HLE16 run on ordered Mg0.8Cd0.2Te(11-20) slab (space group R3m), 6.8 Å thick finished: conduction band minimum below the vacuum level = 3.83 eV
PET-OMat-S (machine-learned potential) run on Pt4NiCuAl9 (space group Cm), neutral Pt vacancy (site 1 of 4), 45-atom cell, from the pure elements finished: defect formation energy = 2.39 eV